Crystal & Space group & Case & Method & Remark & Result \\
\hline
SrRh6As4 & P-6m2, hexagonal & r2SCAN lattice parameters and atomic positions & r2SCAN meta-GGA & - & average carrier speed at the Fermi level 3.63 ×10⁵ m/s \\
pristine Cu(111) & - & reaction RuO4 → RuO3* + O* at a full inhibitor layer of butylamine (bound by BuNH2 → C4H10N* + ½ H2; 6.1 per nm²), less one molecule per cell,, 1.48 nm² supercell, gas pressure 10 Pa & transition-state theory on r2SCAN+rVV10 & not checked against measurements; from a constrained structure, not a true saddle; with estimated vibrations & Arrhenius Ea of the reaction from the adsorbed state at 250 °C 0.54 eV; log10(A / s⁻¹) for the reaction from the adsorbed state at 250 °C 13.2; log10(k/s⁻¹) from the adsorbed state at 250 °C 8.0; base-10 logarithm of the reverse rate coefficient in s⁻¹ at 250 °C 12.6; log10 of the forward rate per site in s⁻¹ at 250 °C, ignoring the reverse reaction 4.3 \\